Q: What does Meep, on r2SCAN give for Sc2Ti6O [P-3m1]?
A: The wire-grid polarizer extinction ratio at 248 nm is 21.2 dB and the transmittance of the wire-grid polariser at a wavelength of 248 nm is 48 %.

Task: estimate the Meep, on r2SCAN+rVV10 with the gap of HSE06 result for AgHgSbSe2 [P21/m, no. 11].
Answer: wire-grid polarizer extinction ratio at 248 nm 23.0 dB and transmittance of the wire-grid polariser at a wavelength of 248 nm 44 %

Task: estimate the Meep, on r2SCAN result for bcc Fe [Im-3m].
Answer: wire-grid polarizer extinction ratio at 248 nm 21.2 dB and transmittance of the wire-grid polariser at a wavelength of 248 nm 51 %

Q: What does Meep, on r2SCAN give for GdPt2O4 [I41/a, no. 88]?
A: The wire-grid polarizer extinction ratio at 248 nm is 15.4 dB and the transmittance of the wire-grid polariser at a wavelength of 248 nm is 55 %.

Q: What does Meep, on r2SCAN give for Ta4FeGe [P4/nbm, no. 125]?
A: The wire-grid polarizer extinction ratio at 248 nm is 36.4 dB and the transmittance of the wire-grid polariser at a wavelength of 248 nm is 44 %.

Task: estimate the Meep, on r2SCAN result for TiWZn [P4/nmm, no. 129].
Answer: wire-grid polarizer extinction ratio at 248 nm 31.9 dB and transmittance of the wire-grid polariser at a wavelength of 248 nm 51 %

Task: estimate the Meep, on r2SCAN result for Fe4Ge3As [Pm] (gap: HSE06, wavelength: 248, period: 100, width: 30, height: 150).
Answer: wire-grid polarizer extinction ratio at 248 nm 34.5 dB and transmittance of the wire-grid polariser at a wavelength of 248 nm 47 %

Q: What does Meep, on r2SCAN with the gap of HSE06 give for MgV2O5 [Cmcm]?
A: The wire-grid polarizer extinction ratio at 248 nm is 2.8 dB and the transmittance of the wire-grid polariser at a wavelength of 248 nm is 88 %.